1. MgZr<sub>2</sub>Cu (No. 123), (001) slab: DFT (r2SCAN) surface formation energy 1.18 J m-2
2. Li<sub>3</sub>NbS<sub>4</sub> (No. 215): DFT (r2SCAN) cell volume per atom 28.0 A^3/atom
3. Cu<sub>8</sub>Al<sub>7</sub>RhO<sub>16</sub> (No. 166): B3LYP total magnetic moment per atom 0.00 μB per atom
4. Sc<sub>4</sub>CoNi<sub>2</sub> (No. 166): DFT (r2SCAN) density 4.86 g/cm3, energy relative to the most stable decomposition products 56 meV per atom, cohesive energy (E<sub>coh</sub>) 4.61 eV per atom, DOS at the Fermi level 0.50 per eV per atom
5. NaSr<sub>8</sub>Mn<sub>15</sub>Sb<sub>16</sub> (No. 8): r2SCAN+rVV10 (remark: the magnetic order is undecided) largest atomic magnetic moment 4.31 μB, J<sub>s</sub> 0.05 T, magnitude of the spin polarization at the Fermi level 3 %, lowest energy among non-FM spin configurations, referenced to FM -191 meV per magnetic atom
6. K2BaBr6 (P-1): r2SCAN+rVV10 hole polaron level above the VBM 2.26 eV, hole self-trapping energy 0.92 eV, activation energy for hole hopping 0.368 eV
7. Dy<sub>3</sub>Co<sub>3</sub>Cu (No. 63), (001) slab: DFT (r2SCAN) surface formation energy 1.47 J m-2
8. HfTa<sub>3</sub>Si<sub>2</sub> (No. 42), (110) slab: DFT (r2SCAN) work function Φ 3.93 eV
9. Lu16Cu15MnO48 (P1): r2SCAN+U density 8.79 g/cm3, energy relative to the most stable decomposition products 75 meV per atom
10. Na2AlRhO4 (C2/m): DD-RSH-CAM with spin-orbit coupling calculated E<sub>gap</sub> 5.67 eV
11. Hg<sub>4</sub>BeSe<sub>5</sub> (No. 82): hybrid DFT (HSE06) ΔE<sub>f</sub> -0.42 eV per atom
12. NaV<sub>4</sub>O<sub>8</sub> (No. 87): DFT (r2SCAN) largest atomic magnetic moment 0.97 μB, J<sub>s</sub> 0.42 T, magnitude of the spin polarization at the Fermi level 100 %, lowest energy among non-FM spin configurations, referenced to FM 15 meV per magnetic atom
13. Ga<sub>4</sub>NbO<sub>8</sub> (No. 12): DFT (r2SCAN) bulk modulus 165 GPa
14. Cu6CdGeS8 (F-43m): hybrid DFT (HSE06) ΔE<sub>f</sub> -0.28 eV per atom
15. Lu<sub>7</sub>Y<sub>8</sub>VO<sub>16</sub>(O<sub>2</sub>)<sub>8</sub> (No. 8): DFT (r2SCAN) (remark: the magnetic order is undecided) total magnetic moment per atom 0.04 μB per atom
16. delta′-SrSiO<sub>3</sub>: evGW0 calculated E<sub>gap</sub> 8.18 eV
17. calcium-ferrite-type CaGa<sub>2</sub>O<sub>4</sub>, (001) slab: band alignment in G0W0 (on r2SCAN's bands) G₀W₀ ionization energy (IE) of the lowest-energy facet 6.91 eV, E<sub>vac</sub> − E<sub>CBM</sub> (G0W0, most stable face) 1.12 eV
18. Ag<sub>4</sub>Zn<sub>3</sub>Al<sub>2</sub> (No. 2), (001) slab: r2SCAN+rVV10 work function Φ 4.58 eV
19. Y<sub>2</sub>Te<sub>3</sub> (No. 70): DFT (r2SCAN) total magnetic moment per atom 0.00 μB per atom
20. RbNaTiO<sub>3</sub> (No. 15): DFT (r2SCAN) elastic shear modulus 22 GPa, elastic modulus 59 GPa
21. BiCd<sub>2</sub>VO<sub>6</sub> (No. 36): DFT (r2SCAN) O<sub>2</sub> release energy 4.81 eV per molecule, mass loss as O<sub>2</sub> in the first decomposition step 4.1 %
22. CePd₂Ga₃ (112̄1) surface (P6/mmm): DFT (r2SCAN) surface formation energy 1.26 J m-2
23. Hf<sub>5</sub>VSb<sub>2</sub> (No. 140): DFT (r2SCAN) elastic shear modulus 59 GPa, elastic modulus 151 GPa
24. BeAl<sub>2</sub>O<sub>4</sub> (No. 62): r2SCAN+U density 3.71 g/cm3, energy relative to the most stable decomposition products -16 meV per atom; vs lab value: density = 3.72 g/cm³ (chrysoberyl)
25. Hf<sub>6</sub>N (No. 162), dilute solid solution of scandium: DFT (r2SCAN) Sc solution energy E<sub>sol</sub> 0.10 eV, solution energy of Sc at the solubility limit 0.32 eV, relaxation volume of the Sc solute 1.0 Å3
26. Lu<sub>2</sub>SeS<sub>2</sub> (No. 71), start: r²SCAN: GW (G0W0 from r2SCAN) calculated E<sub>gap</sub> 3.10 eV
27. Li<sub>2</sub>Co<sub>3</sub>B<sub>2</sub> (No. 55): DFT (r2SCAN) elastic shear modulus 94 GPa, elastic modulus 234 GPa
28. MgCN<sub>2</sub> (No. 166): an optimally tuned hybrid calculated E<sub>gap</sub> 6.55 eV
29. MgPdTe (F-43m), (110) surface: DFT (r2SCAN) (remark: on (110), O next to Mg, H to Te) r2SCAN activation energy for H<sub>2</sub>O dissociation from the gas phase 0.16 eV, E<sub>a</sub>(H<sub>2</sub>O* dissociation, r2SCAN) 1.12 eV, H<sub>2</sub>O dissociation TS energy (r2SCAN) 0.16 eV, DFT-r2SCAN energy of side-by-side H<sub>2</sub>O dissociation products 0.15 eV
30. NdIr<sub>2</sub>Ge<sub>2</sub> (No. 129): DFT (r2SCAN) (remark: 4f levels left out) calculated E<sub>gap</sub> 0.00 eV
31. beta-PbO (No. 57): r2SCAN+rVV10 ΔE<sub>f</sub> -1.27 eV per atom; vs lab value: formation enthalpy = -217.3 kJ/mol (massicot, 298 K)
32. K2In7Bi (P4mm), neutral In vacancy: r2SCAN+rVV10 vacancy-induced Δμ<sub>tot</sub> 0.00 μB